DFT results

r2SCAN predicts that an O atom (bonded to 3 In; to 4 In without the defect; 2.78 Å from the defect) at interstitial H (charge -1; as a hydroxyl; nearest metals Ga at 2.3 Å, Ga at 2.5 Å, Zn at 2.8 Å, In at 2.9 Å and In at 3.0 Å) in amorphous InGaZnO4 (remark: not checked against measurements; a learned potential made the glass; it may ionize in a larger cell; metals trap two of the electrons, and in HSE06 such forms are almost never as stable as charge +1; includes a lasting rearrangement of the glass; without the cell's charged background, about 0.2 eV higher per unit of positive charge; with the core hole its sign may differ) has an O 1s XPS binding energy shift (initial-state approximation) referenced to the mean of all O sites in the defect-free film of -0.79 eV and an initial-state O 1s core-level binding energy shift relative to the same atom in the defect-free structure of -1.08 eV.
r2SCAN gives an O atom (neighbours Ga at 1.82 Å (which has 5 O), Zn at 1.87 Å (4 O), Zn at 1.95 Å (5 O)) in amorphous InGaZnO_x (In/Ga/Zn molar ratio 2/1/2) (defect-free, quenched sample 2) (remark: not checked against measurements; a learned potential made the glass) an O 1s XPS binding energy shift (initial-state approximation) referenced to the mean of all O sites in the defect-free film of -0.40 eV.
r2SCAN predicts that an O atom (bonded to 4 In; 3.09 Å from the defect) at interstitial H (charge +1; as a hydroxyl; nearest metals In at 2.6 Å, In at 2.7 Å, In at 2.8 Å, Ga at 3.0 Å and In at 3.2 Å) in amorphous InGaZnO_x (In/Ga/Zn molar ratio 10/1/1) (remark: not checked against measurements; a learned potential made the glass; without the cell's charged background, about 0.2 eV higher per unit of positive charge; with the core hole its sign may differ) has an O 1s XPS binding energy shift (initial-state approximation) referenced to the mean of all O sites in the defect-free film of -0.14 eV and an initial-state O 1s core-level binding energy shift relative to the same atom in the defect-free structure of 0.15 eV.
r2SCAN predicts that an O atom (bonded to 1 Ga and 2 Zn; to 1 In, 1 Ga and 1 Zn without the defect; 2.42 Å from the defect) at interstitial H (charge -1; as H on metal; nearest metals In at 1.7 Å, Ga at 2.6 Å, Zn at 2.7 Å, Ga at 2.8 Å and Zn at 3.1 Å) in amorphous InGaZnO_x (In/Ga/Zn molar ratio 2/1/3) (remark: not checked against measurements; a learned potential made the glass; usually not the lowest form at this charge; includes a lasting rearrangement of the glass; without the cell's charged background, about 0.2 eV higher per unit of positive charge; with the core hole its sign may differ) has an O 1s XPS binding energy shift (initial-state approximation) referenced to the mean of all O sites in the defect-free film of -0.40 eV and an initial-state O 1s core-level binding energy shift relative to the same atom in the defect-free structure of -0.17 eV.